At the r2SCAN+rVV10 level, a free-standing (111) slab of polar orthorhombic (Pca21) ZrO₂ with 10 cation layers (polar axis c, with 4 H2O taken up on each face and 1 × (H⁺ taken off on the positive face and H⁺ added on the negative face) per 46 Å² cell) (remark: not checked against measurements) shows an average bond length d_avg of O coordinated to 3 metal atoms at the surface with positive polarization charge of 2.14 Å, an average Bader charge of 3-fold coordinated O on the positive polar surface of -1.31 e, an average bond length d_avg of O coordinated to 4 metal atoms at the surface with positive polarization charge of 2.20 Å, an average Bader charge of 4-fold coordinated O on the positive polar surface of -1.34 e, a mean metal–OH distance for OH bonded to 1 metal atom at the positive polar face of 2.12 Å and an average QTAIM charge of OH with 1 cation neighbor at the surface with positive polarization charge of -0.71 e.
According to r2SCAN+rVV10, a free-standing Hf₀.₅Zr₀.₅O₂ slab (parent phase: monoclinic P21/c, orientation: (110), cation layers: 8) (Hf and Zr in alternate planes, with 5 H2O taken up on each face per 38 Å² cell) (remark: not checked against measurements; some molecules are loosely bound and turn easily; sensitive to the arrangement of H) has a mean cation–O bond length for 3-coordinate O on the lower-vacuum-level side of 2.08 Å, a mean net Bader charge of O with 3 nearest-neighbor cations at the face with the lower E_vac of -1.30 e, a mean bond length of OH with 1 nearest-neighbour cation at the face of lower vacuum energy of 2.12 Å, an average Bader charge of OH bonded to 1 cation on the surface with the lower vacuum level of -0.69 e, a mean bond distance of OH bridging 2 cations on the side with the lower vacuum level of 2.18 Å and an average partial charge (Bader) on OH attached to 2 cations on the face where the vacuum level is lower of -0.70 e.
According to r2SCAN+rVV10, a slab model of the tetragonal HfO₂ (112) surface (P42/nmc, free-standing, 8 cation layers) (indexed on a 3.6 × 3.6 × 5.2 Å cell, with 1 × (3 O replaced by 2 N) on each face per 36 Å² cell) (remark: not checked against measurements; the film left that phase as it relaxed, and what it became depends on the search) has a mean cation–O bond length for 3-coordinate O on the higher-vacuum-level side of 2.13 Å and a mean QTAIM charge of O coordinated by 3 cations at the surface with the higher vacuum level of -1.33 e.